{"compound": "Mg4ZrTa3N8", "space_group": "R-3m", "method": "r²SCAN", "CIE L*": 41, "CIELAB red-green coordinate a*": 29, "CIE 1976 b* coordinate": -20, "metric chroma C*ab": 35}